First-principles data

formula  symmetry  system  theory  density of states within about 0.4 eV of the Fermi level [states/eV per atom]
hexagonal Ta₅VN₆  P6̄  -  DFT-LDA  0.183
hexagonal ordered Hf₀.₅Ti₀.₅N  P6̄m2  -  DFT (r2SCAN)  0.275
hexagonal MgAuGa  P6̄2m  substitutional In on the Au site (next to 6 Ga and 3 Mg), doped with 11.1% indium  DFT (PBEsol)  0.298
Al3N2P  P3m1  Cd substituting for Al (next to 1 N), 16.7% Cd  DFT (r2SCAN)  0.145